HSE06 on r2SCAN geometries gives an O atom (bonded to 3 In; to 3 In and 1 Zn without the defect; 3.02 Å from the defect) at interstitial H (charge -1; as a hydroxyl; nearest metals Zn at 2.4 Å, Zn at 2.5 Å, In at 2.5 Å, In at 2.9 Å and In at 3.3 Å) in amorphous indium gallium zinc oxide with an atomic ratio of In:Ga:Zn = 5:1:3 (remark: such values missed their lab check; a learned potential made the glass; it may ionize in a larger cell; metals trap two of the electrons, and in HSE06 such forms are almost never as stable as charge +1; includes a lasting rearrangement of the glass) a quadrupole coupling C_Q of ¹⁷O of 4.98 MHz.
LAK on r2SCAN geometries gives an O atom (bonded to 3 Ga; 3.59 Å from the defect) at interstitial H (charge -1; as H on metal; nearest metals Ga at 1.6 Å, Ga at 1.7 Å, Ga at 2.5 Å, Ga at 2.6 Å and Ga at 3.2 Å) in amorphous Ga2O3 (remark: such values missed their lab check; a learned potential made the glass; usually not the lowest form at this charge) a quadrupole coupling C_Q of ¹⁷O of 4.77 MHz.
LAK on r2SCAN geometries gives an O atom (bonded to 3 In and 1 Ga; 3.37 Å from the defect) at interstitial H (charge -1; as H on metal; nearest metals Zn at 1.9 Å, In at 1.9 Å, In at 2.1 Å, In at 3.2 Å and In at 3.3 Å) in amorphous indium gallium zinc oxide with an atomic ratio of In:Ga:Zn = 2:2:1 (remark: such values missed their lab check; a learned potential made the glass; usually not the lowest form at this charge) a quadrupole coupling C_Q of ¹⁷O of 2.11 MHz.
HSE06 on r2SCAN geometries gives an O atom (bonded to 2 In and 1 Ga; 3.87 Å from the defect) at an O vacancy holding one H (charge -1; as H on metal; the missing O was bonded to 2 In, 1 Ga and 1 Zn; nearest metals In at 1.9 Å, Ga at 1.9 Å, Zn at 2.0 Å, In at 2.7 Å and Ga at 3.6 Å) in a-InGaZnO₄ cooled at a rate of 270 × 10¹² K/s (remark: such values missed their lab check; a learned potential made the glass; it may ionize in a larger cell; metals trap two of the electrons, and in HSE06 such forms are almost never as stable as charge +1) a quadrupole coupling C_Q of ¹⁷O of 4.16 MHz.
LAK on r2SCAN geometries gives an O atom (bonded to 1 Ga and 3 Zn; 3.37 Å from the defect) at an O vacancy (charge 0; the missing O was bonded to 3 In; nearest metals In at 1.5 Å, In at 2.1 Å, In at 2.5 Å, Zn at 2.8 Å and Zn at 3.3 Å) in amorphous indium gallium zinc oxide with an atomic ratio of In:Ga:Zn = 4:2:3 (remark: such values missed their lab check; a learned potential made the glass) a quadrupole coupling C_Q of ¹⁷O of -3.71 MHz.
HSE06 on r2SCAN geometries predicts that an O atom (bonded to 4 In; 2.98 Å from the defect) (the higher in coupling of 2 such) at an O vacancy holding one H (charge +1; as H on metal; the missing O was bonded to 3 In; nearest metals In at 2.3 Å, In at 2.7 Å, In at 2.8 Å, In at 2.8 Å and In at 3.6 Å) in In₂O₃ (amorphous) (remark: such values missed their lab check; a learned potential made the glass) has a quadrupole coupling C_Q of ¹⁷O of 2.86 MHz.
DFT-r2SCAN predicts that an O atom (bonded to 1 In, 1 Ga and 1 Zn at 1.83 to 2.06 Å) in amorphous indium gallium zinc oxide with an atomic ratio of In:Ga:Zn = 1:1:4 (defect-free, quenched sample 3) (remark: such values missed their lab check; a learned potential made the glass) has a quadrupole coupling C_Q of ¹⁷O of -4.31 MHz and a field-gradient asymmetry η of 0.83.
LAK on r2SCAN geometries gives an O atom (bonded to 3 In; 2.58 Å from the defect) at interstitial H (charge +1; as a hydroxyl; nearest metals In at 2.6 Å, In at 2.6 Å, In at 2.7 Å, In at 3.2 Å and In at 3.5 Å) in amorphous indium gallium zinc oxide with an atomic ratio of In:Ga:Zn = 4:1:1 (remark: such values missed their lab check; a learned potential made the glass; the structure isn't a minimum in HSE06) a quadrupole coupling C_Q of ¹⁷O of 4.02 MHz.
LAK on r2SCAN geometries predicts that an O atom (bonded to 2 In and 2 Zn; 3.72 Å from the defect) at an O vacancy holding two H (charge +2; as one H on metal and a hydroxyl; the missing O was bonded to 2 In and 2 Zn; nearest metals In at 2.0 Å, Zn at 2.2 Å, In at 2.4 Å, Zn at 2.7 Å and Zn at 3.1 Å) in amorphous In-Ga-Zn oxide (In:Ga:Zn = 3:1:1) (remark: such values missed their lab check; a learned potential made the glass; the sign means little, as η is near 1) has a quadrupole coupling C_Q of ¹⁷O of 2.46 MHz.
DFT-r2SCAN predicts that an O atom (bonded to 2 In and 1 Ga; 3.77 Å from the defect) at an O vacancy (charge +2; the missing O was bonded to 3 In and 1 Ga; nearest metals In at 2.2 Å, Ga at 2.3 Å, In at 2.5 Å, In at 2.6 Å and Ga at 3.8 Å) in non-crystalline In-Ga oxide of metal composition In:Ga = 1:1 (remark: such values missed their lab check; a learned potential made the glass) has a quadrupole coupling C_Q of ¹⁷O of -3.04 MHz and a field-gradient asymmetry η of 0.15.
HSE06 on r2SCAN geometries predicts that an O atom (bonded to 2 In and 2 Ga; 2.84 Å from the defect) at interstitial H (charge +1; as a hydroxyl; nearest metals Ga at 2.3 Å, Ga at 2.4 Å, Ga at 2.5 Å, In at 3.1 Å and In at 3.2 Å) in non-crystalline In-Ga oxide of metal composition In:Ga = 1:5 (remark: such values missed their lab check; a learned potential made the glass) has a quadrupole coupling C_Q of ¹⁷O of 2.23 MHz.
HSE06 on r2SCAN geometries gives an O atom (bonded to 4 In at 2.08 to 2.36 Å) in amorphous indium gallium zinc oxide with an atomic ratio of In:Ga:Zn = 2:1:1 (defect-free, quenched sample 1) (remark: such values missed their lab check; a learned potential made the glass; the sign means little, as η is near 1) a quadrupole coupling C_Q of ¹⁷O of -1.97 MHz.